Simulation summary

When (100) cleavage through a layer of substitutional Ag on Cu sites in Cu in Fm-3m (1 Ag per 4 primitive in-plane unit cells (planar density 3.92 × 10¹⁴ cm⁻²), electrically neutral cell, fracture plane between layers initially 1.79 Å apart) is calculated with PBEsol on rescaled r2SCAN geometries (remark: the same calculation in r2SCAN missed its lab check), the change in relaxed work of separation per Ag atom (bulk-to-surface segregation energy, negative if embrittling) is -0.61 eV and the relative change in relaxed work of separation with respect to the pure crystal is -10.6 %.